hydroxylated α-cristobalite SiO2(101) (single silanols, 4.9 OH/nm²), reaction O-GeH3* + NH3 → O-GeH2(NH2)* + H2 (co-reactant's ligand exchange; following O-H* + Ge2H6 → O-GeH3* + GeH4; the grafted Ge is bonded to one O of the surface; GeH3 = germyl), cell area 1.63 nm² by transition-state theory on RPBE//r²SCAN+rVV10 (remark: r2SCAN+rVV10 missed its lab check on barriers) -> log10 of the rate constant of crossing the barrier in s⁻¹ (from the adsorbed state, 300 °C) -6.9, log10 of the rate constant of crossing the barrier in s⁻¹ (from the adsorbed state, 400 °C) -4.4